DFT results

crystal  symmetry  functional  result
Ta2MoTc  Fm-3m, no. 225  DFT-r2SCAN  ρ(300 K) for 8 nm × 8 nm wire from r2SCAN 15.6 uOhm cm
KNa(NO2)2  C2/m  DFT-r2SCAN  average volume per atom 15.5 Å3/atom